| Formula | Space group | System | Functional | Result |
|---|---|---|---|---|
| ordered Zn₀.₆Cd₀.₂Hg₀.₂Se₀.₂Te₀.₈ | Pm, no. 6 | -3% uniaxial strain along [010] | HSEsol | theoretical smallest direct gap 0.555 eV |
| Tl₃SbBr₆ | Fm3̄m, no. 225 | - | DFT (PBEsol) | theoretical smallest direct gap 0.557 eV |
| AuI | Cmcm, no. 63 | - | RS-DDH | theoretical smallest direct gap 3.440 eV |
| Cs₃RhF₆ | C2/m, no. 12 | -1% uniaxial strain along [010] | hybrid DFT (HSE06) | theoretical smallest direct gap 4.695 eV |
| AlPb₂TaO₆ | I4/m, no. 87 | at 6 GPa | DFT (r2SCAN) | theoretical smallest direct gap 3.207 eV |
| AuAlSiO4 | I-4 | - | HSEsol | theoretical smallest direct gap 2.794 eV |
| SO₂ | P2₁, no. 4 | - | CAM-B3LYP | theoretical smallest direct gap 8.314 eV |
| Lu2Cu2SrPbS6 | Amm2 | on the lattice of Lu2Cu2SrPbSe6 | AM05 | theoretical smallest direct gap 1.501 eV |
| TlAlO₂ | Ima2, no. 46 | - | v2-sregTM | theoretical smallest direct gap 2.892 eV |
| GaSc3N4 | Imm2 | - | hybrid DFT (HSE06) | theoretical smallest direct gap 2.370 eV |
| C₁₄H₁₄I₆Sn | Cc, no. 9 | at 3 GPa | SG4 | theoretical smallest direct gap 0.427 eV |
| RbLi₂InF₆ | R3̄, no. 148 | - | GW (G0W0 from r²SCAN) | theoretical smallest direct gap 9.836 eV |
| Sc2VAsO8 | Amm2 | +2.25% biaxial strain in the (001) plane | hybrid DFT (HSE06) | theoretical smallest direct gap 4.962 eV; median optical transition energy 9.533 eV; average in-plane stress (tensile positive) 4.112 GPa |
| CaAg₂SnTe₄ | I4̄2m, no. 121 | - | WC | theoretical smallest direct gap 0.582 eV |
| Ti₃PtS₈ | R3̄m, no. 166 | +4.5% biaxial strain in the (0001) plane | AK13 | theoretical smallest direct gap 0.898 eV |
| In₄Ga₂P₅As | P3m1, no. 156 | +3% uniaxial strain along [1-100] | hybrid DFT (HSE06) | theoretical smallest direct gap 0.749 eV; energy relative to the unstrained structure 6.968 meV atom⁻¹; σ (uniaxial, tension positive) 2.926 GPa |